Crystal; Space group; Theory; Result
LaTiSiGe2; I-4m2; DFT-PBEsol; ΔE_f -0.59 eV atom⁻¹
Na₂MnSnI₆; R3; PET-OMat-S (machine-learned potential); lowest optical-branch frequency at the BZ center (negative for an imaginary mode) 35.39 cm⁻¹